Computed values

With rev-vdW-DF2, we obtain for the band of the symmetric Ru-C stretch of CH bonded to two C and Ru (mixed with the skeletal bend at Ru bonded to seven C and O; one mode per cell) at the reacting site after the step O-H* + RuCpEt(CO)2 → O-Ru(C5H5)(CO)2* + C2H6 on α-cristobalite SiO2(101) with a single-silanol density of 4.9 nm⁻² (slab model with a cell area of 1.6 nm²) (remark: the product may have lower forms) a mean bond length ⟨r⟩ of the stretching bonds of 2.292 Å.